Sr$_{2}$CuO$_{3}$ (distrontium cuprate) (Immm) by revTPSS → density of states within about 0.4 eV of the Fermi level 0.137 states/eV per atom
Ga$_{5}$In$_{2}$P$_{2}$As$_{5}$ (P1), Ge$_{\mathrm{In}}$ (next to 4 As), 1 out of 4 by WC (remark: doubtful: it includes the strain energy of another functional's geometry) → substitution energy 0.90 eV
MgAg2Zn (Fm-3m), Pb substituting for Mg, 1 in 8 by r2SCAN → lattice constant a 6.474 Å, mean distance from the doped site to its 8 nearest neighbours 2.913 Å, change in volume per atom 2.493 %
Nb$_{3}$S$_{4}$ (P6$_{3}$/m), Mo$_{\mathrm{Nb}}$, 1 out of 12 by PBEsol → substitution energy 0.95 eV
FeCoHfSi2 (I-4m2), (100) surface, 7.5 Å film by HSE06 → work function 4.62 eV
In$_{2}$S$_{3}$ (indium(III) sulfide) (Cm), 2D sheet, 1-layer slab by mTASK → hole mass (harmonic mean over directions) 0.849 m_e
Ni$_{2}$CaP$_{2}$O$_{8}$ (R$\bar{3}$), V$_{\mathrm{Ca}}$ (q = 0), 52-site supercell by HSE06 → calculated widest gap near the Fermi level 3.338 eV, calculated gap between filled and empty levels 0.405 eV, net spin moment of the cell 2 μB, largest spin moment on one atom 1.782 μB
Sn$_{2}$Ta$_{2}$TiZrTe$_{12}$ (P1) by HISS → density of states within about 0.4 eV of the Fermi level 0.295 states/eV per atom
cadmoselite (cadmium selenide), Si$_{\mathrm{Se}}$, 1 out of 18 by r2SCAN (remark: doubtful) → largest spin moment on one atom 0.589 μB
La3Ru2Cu4 (C2/m), (010) surface, 8.4 Å film by r2SCAN+SOC → density of states within about 0.2 eV of the Fermi level 0.374 states/eV per atom
Sn$_{2}$Ru (I4/mcm) by PBEsol → density of states within about 0.4 eV of the Fermi level 0.673 states/eV per atom
Pd8Si2S (P-1) by r2SCAN → density of states within about 0.4 eV of the Fermi level 0.391 states/eV per atom
CuPdLaCa (F$\bar{4}$3m) by BLYP → density of states within about 0.4 eV of the Fermi level 0.664 states/eV per atom
Ga$_{4}$Zn$_{3}$AuY$_{2}$ (P$\bar{4}$m2), C$_{\mathrm{i}}$ (q = 0), 30-site supercell by HSE06 → density of states within about 0.4 eV of the Fermi level 0.273 states/eV per atom
hexagonal barium nickelate (P6₃mc, #186) by DD-r2SCANH → calculated widest gap near the Fermi level 3.464 eV, calculated gap between filled and empty levels 3.464 eV
Hf$_{5}$C$_{4}$N (C2/m), N$_{\mathrm{C}}$ (q = 0) (site 2 of 2), 30-site supercell by BEEF-vdW → density of states within about 0.4 eV of the Fermi level 0.178 states/eV per atom
VK$_{2}$FCl$_{4}$ (P4/mmm), Va$_{\mathrm{F}}$ (q = 0), 32-site supercell by r2SCAN → mean outward shift of the defect site's first shell of neighbours 0.170 Å, largest shift of a host atom 0.170 Å
OsCoF$_{6}$ (R$\bar{3}$), Au$_{\mathrm{Co}}$, 1 out of 4 by r2SCAN (remark: doubtful: two programs disagree under PBEsol) → substitution energy 3.25 eV
Cu$_{3}$Ir(11$\bar{2}$0) surface (R$\bar{3}$m), 3.9 Å thick by MACE-MPA-0 (machine-learned potential) → surface energy 1.83 J/m2
TiHf$_{2}$O$_{6}$(001) surface (P4$_{2}$/mnm), 9.4 Å thick by HSE06 → calculated band gap 4.50 eV
Ca3PbH2 (Cmcm), (110) surface, 20.8 Å film by PBEsol → surface energy 0.87 J/m2
Pb$_{2}$MgSSe$_{2}$(11$\bar{2}$0) surface (P3m1), 6.1 Å thick by r2SCAN → ionization energy 4.84 eV
TiFr$_{4}$Se$_{4}$ (I$\bar{4}$2m), V$_{\mathrm{Fr}}$ (q = 0), 36-site supercell, all Δμ = 0 relative to the elemental phases by PBEsol → formation energy 2.89 eV
Bi$_{2}$WO$_{6}$ (bismuth tungstate) (C2/m) by HSE06 → calculated band gap 3.00 eV
Rh$_{2}$ScSi$_{2}$ (I4/mmm) by SCAN → density of states within about 0.4 eV of the Fermi level 0.388 states/eV per atom
RuTiGe (Pnma), As$_{\mathrm{Ge}}$, 1 out of 8 by r2SCAN → substitution energy -0.51 eV
La2Ru2Zn (Immm) by PBEsol → density of states within about 0.4 eV of the Fermi level 0.754 states/eV per atom
Co$_{2}$Fe$_{7}$Y$_{3}$ (C2/m), Ir$_{\mathrm{Co}}$, 1 out of 6 by PBEsol → density of states within about 0.4 eV of the Fermi level 1.081 states/eV per atom, spin polarisation near the Fermi level -24.48 %, net spin moment of the cell 42.98 μB, largest spin moment on one atom 1.984 μB
Th$_{2}$S$_{2}$SeH$_{2}$ (R$\bar{3}$m), 2D sheet, 2-layer by HSEsol → mean electron effective mass 0.50 m_e
InGa2P3 (Pm), As substituting for P (site 6 of 6), 1 in 12 by HSE06 → calculated widest gap near the Fermi level 1.800 eV, calculated gap between filled and empty levels 1.800 eV
NiPt$_{2}$(001) surface (I4/mmm), 22.0 Å thick by HSEsol → density of states within about 0.2 eV of the Fermi level 0.384 states/eV per atom, spin polarisation near the Fermi level -25.53 %, largest spin moment on one atom 1.339 μB
PdNbTi$_{2}$(110) surface (P4/mmm), 11.2 Å thick by r2SCAN → work function 4.19 eV